Computed values

Compound, Space group, Method, G_VRH [GPa], Aggregate Young's modulus Y (VRH) [GPa], Second-order elastic constant C11 [GPa], Second-order elastic constant C12 [GPa], Second-order elastic constant C13 [GPa], Second-order elastic constant C33 [GPa]
DyAg₃Ga₂, P6/mmm, MACE-MPA-0 (machine-learned potential), 30.40, 80.33, 116.2, 56.97, 51.04, 124.5